Calculated properties

Task: estimate the rMS-RPBEl result for a (100) slab of CoSe$_{2}$ (film thickness ~9 Å).
Answer: near-Fermi-level density of states (DOS, window half-width ≈ 0.2 eV) 0.557 states/eV per atom

Task: estimate the vdW-DF3-opt1 result for the (10$\bar{1}$0) face of hexagonal In$_{2}$Ag$_{3}$La in P6$_{3}$/mmc (4.1 Å thick film).
Answer: near-Fermi-level density of states (DOS, window half-width ≈ 0.2 eV) 0.841 states/eV per atom

Q: What does LDA give for the (100) face of CaBe2Ge2-type Pd$_{2}$SrSb$_{2}$ (13.9 Å thick film)?
A: The near-Fermi-level density of states (DOS, window half-width ≈ 0.2 eV) is 0.482 states/eV per atom.

Q: What does HSE give for the (110) face of cubic GaCuLaCa in F$\bar{4}$3m (10.2 Å thick film)?
A: The near-Fermi-level density of states (DOS, window half-width ≈ 0.2 eV) is 0.359 states/eV per atom.

Q: What does vdW-DF-C09 give for the (001) face of triclinic Ni$_{6}$Ir$_{2}$Mn in P$\bar{1}$ (21.6 Å thick film) (remark: not the ground state)?
A: The near-Fermi-level density of states (DOS, window half-width ≈ 0.2 eV) is 1.732 states/eV per atom, the spin polarization ratio near the Fermi energy is -5.00 % and the largest local magnetic moment (spin contribution) is 2.839 μ_B.

Q: What does HSE give for a (11-20) film of VTlF2 (about 10 Å thick (on the ordered crystal's own axes), with In for the outermost Tl)?
A: The near-Fermi-level density of states (DOS, window half-width ≈ 0.2 eV) is 0.122 states/eV per atom, the spin polarization ratio near the Fermi energy is 8.53 % and the largest local magnetic moment (spin contribution) is 2.424 μ_B.

Task: estimate the r²SCAN result for the (010) face of monoclinic AlNi$_{2}$P in P2$_{1}$/c (5.4 Å thick film) (remark: doubtful).
Answer: near-Fermi-level density of states (DOS, window half-width ≈ 0.2 eV) 0.433 states/eV per atom

Q: What does GGA-PBEsol give for MgTaN2 in I41/amd?
A: The near-Fermi-level density of states (DOS, window half-width ≈ 0.2 eV) is 0.217 states/eV per atom.

Q: What does HSEsol give for the (11-20) surface of Au2In2SnBi in R3m (4.6 Å film)?
A: The near-Fermi-level density of states (DOS, window half-width ≈ 0.2 eV) is 0.337 states/eV per atom.

Task: estimate the BLYP result for the (11$\bar{2}$0) face of rhombohedral TiBaH$_{4}$ in R$\bar{3}$m (5.2 Å thick film).
Answer: near-Fermi-level density of states (DOS, window half-width ≈ 0.2 eV) 0.451 states/eV per atom

Task: estimate the r2SCAN+SOC result for the (110) face of tetragonal ZnLaCa in I4mm (7.6 Å thick film).
Answer: near-Fermi-level density of states (DOS, window half-width ≈ 0.2 eV) 0.948 states/eV per atom

Task: estimate the OFR2 result for monoclinic RbO$_{2}$F$_{2}$ in C2/m.
Answer: near-Fermi-level density of states (DOS, window half-width ≈ 0.2 eV) 0.871 states/eV per atom

Q: What does LDA give for the (11-20) surface of MgTi2C in R3m (9.2 Å film)?
A: The near-Fermi-level density of states (DOS, window half-width ≈ 0.2 eV) is 0.824 states/eV per atom.

Q: What does GGA-PBEsol give for Mg5Ag4Zn in P4/mmm?
A: The near-Fermi-level density of states (DOS, window half-width ≈ 0.2 eV) is 0.253 states/eV per atom.

Task: estimate the GGA-PBEsol result for the (100) face of tetragonal PtK$_{2}$RbO$_{4}$ in I$\bar{4}$m2 (9.5 Å thick film).
Answer: near-Fermi-level density of states (DOS, window half-width ≈ 0.2 eV) 1.497 states/eV per atom

Task: estimate the HSE result for monoclinic Ta$_{4}$CN in C2/m.
Answer: near-Fermi-level density of states (DOS, window half-width ≈ 0.2 eV) 0.333 states/eV per atom

Task: estimate the r2SCAN+SOC result for the (11$\bar{2}$0) face of rhombohedral Mo$_{6}$Ta in R$\bar{3}$ (5.9 Å thick film).
Answer: near-Fermi-level density of states (DOS, window half-width ≈ 0.2 eV) 1.117 states/eV per atom

Q: What does r2SCAN+SOC give for ZrAgAl in P-62m?
A: The near-Fermi-level density of states (DOS, window half-width ≈ 0.2 eV) is 0.359 states/eV per atom.

Q: What does HSE give for the (111) face of cubic In$_{2}$Ni$_{6}$N in Fm$\bar{3}$m (4.3 Å thick film)?
A: The near-Fermi-level density of states (DOS, window half-width ≈ 0.2 eV) is 0.519 states/eV per atom.

Q: What does BLYP give for the (101) face of tetragonal Ir$_{2}$FeTi$_{3}$ in P4/mmm (11.2 Å thick film)?
A: The near-Fermi-level density of states (DOS, window half-width ≈ 0.2 eV) is 0.774 states/eV per atom.

Task: estimate the r2SCAN+SOC result for the (110) surface of Ti5Te4 in I4/m (14.3 Å film).
Answer: near-Fermi-level density of states (DOS, window half-width ≈ 0.2 eV) 0.742 states/eV per atom

Task: estimate the AM05 result for MoNi3 in Pmmn.
Answer: near-Fermi-level density of states (DOS, window half-width ≈ 0.2 eV) 0.806 states/eV per atom

Q: What does LDA give for the (10$\bar{1}$0) face of hexagonal Zr$_{8}$Sc in P6/mmm (7.4 Å thick film)?
A: The near-Fermi-level density of states (DOS, window half-width ≈ 0.2 eV) is 1.775 states/eV per atom.

Task: estimate the GGA-PBEsol result for the (11$\bar{2}$0) face of trigonal CoLa$_{2}$Ba in P$\bar{3}$m1 (8.1 Å thick film).
Answer: near-Fermi-level density of states (DOS, window half-width ≈ 0.2 eV) 1.305 states/eV per atom